DFT results

Formula & System & Method & Remark & Ionisation energy [eV] \\
\hline
InGaSSe & sheet, two layers, turned 180°, Se over S & PBE+D3(BJ) & doubtful & 5.84 \\
MgCl2 & sheet, two layers, turned 180°, Cl over Cl & HSEsol & - & 9.23 \\
WSSe & two-dimensional (2D) nanosheet, bilayer, parallel stacking, S over W & HSE06 & doubtful & 4.76 \\
BiSbSe3 & sheet & r2SCAN & doubtful & 5.91 \\
GaTe & two-dimensional (2D) nanosheet, bilayer, parallel stacking, Te over Ga & PBE+D3(BJ) & doubtful & 4.87 \\
ScSbTe3 & sheet, two layers, turned 180°, Te over Te & r2SCAN+D3(BJ) & doubtful & 3.55 \\
SbNbC2 & sheet, two layers, turned 180°, Sb over Sb & SCAN & doubtful & 5.79 \\
MoTe$_2$ & two-dimensional (2D) nanosheet, bilayer, one layer rotated by 180°, Te directly above Mo & HSE06@PBE & doubtful: the step to a band edge, which was taken from another method's bands, may not hold here & 4.80 \\
PtSSe & two-dimensional (2D) nanosheet & LDA & doubtful & 6.54 \\
InTe & two-dimensional (2D) nanosheet, bilayer, one layer rotated by 180°, Te directly above In & LDA & - & 5.19 \\
CrPCl & two-dimensional (2D) nanosheet & vdW-DF-C09 & doubtful & 6.35 \\
Bi$_2$SeTe$_2$ & two-dimensional (2D) nanosheet & LDA & doubtful & 6.02 \\